DFT results

Compound; Symmetry; System; Functional; Remark; Result; experiment
Hf10MoGe5; C2/m; close pair; DFT (r2SCAN); doubtful; pair interaction energy (negative = attractive) -0.559 eV; -
Na3LiC4N4; Pm; -; DFT (PBEsol); doubtful; me* 2.06 m_0; -
InGa4As5; Cm; As-site Ge (site 4 of 5), 1 in 15; hybrid DFT (HSE06); -; "calculated widest band gap in the vicinity of the Fermi level 0.992 eV; calculated energy gap between occupied and unoccupied states 0.000 eV"; "Ga0.8In0.2As (alloy, F-43m): band gap 1.13 eV (film, 300 K, direct; epitaxial single crystal on (100) GaAs, n = 1e17-1e18 cm-3, electroreflectance)"
La2CrIr3P4; P-4m2; neutral antisite Cr on the P sublattice (site 1 of 3), 30-atom cell; DFT (PBEsol); not the ground state; "density of electronic states g(E) within roughly 0.4 eV on either side of the Fermi level 0.541 states/eV per atom; spin polarisation in the vicinity of the Fermi level 0.97 %; total magnetization of the cell 7.904 μB; largest atomic spin magnetic moment 2.159 μB"; -
Ag2InGaTe4; I-42m; -; r²SCAN+D3(BJ)-ATM; doubtful: it includes the strain energy of another functional's geometry; E_form -0.31 eV/atom; -
Cd3Se2Te; Imm2; (010)-oriented surface, 13.2 Å film; DFT (LDA); -; calculated band gap Eg 0.86 eV; -
PtNiCu2Al6; Cm; (010)-oriented surface, 8.3 Å film; MS0; doubtful: it includes the strain energy of another functional's geometry; surface energy σ 1.50 J/m2; -
GaAl6P6As; R3m; neutral antisite As on the P sublattice (site 6 of 6), 42-atom cell; HISS; -; "calculated widest band gap in the vicinity of the Fermi level 2.351 eV; calculated energy gap between occupied and unoccupied states 2.351 eV"; -